According to SOGGA11, Pb4SSe2Te (R3m) has a volume of 28.9 A^3/atom.
At the DFT-r2SCAN level, monoclinic SnCsH (P21/m) shows a volume of 34.4 A^3/atom.
At the PET-OMat-S (machine-learned potential) level, hexagonal Si3P4 (P63/m) shows a volume of 21.8 A^3/atom.
According to DFT-r2SCAN, hexagonal SnAuBa (P63/mmc) (under biaxial strain of +0.75% in the (11-20) plane) has a volume of 32.3 A^3/atom.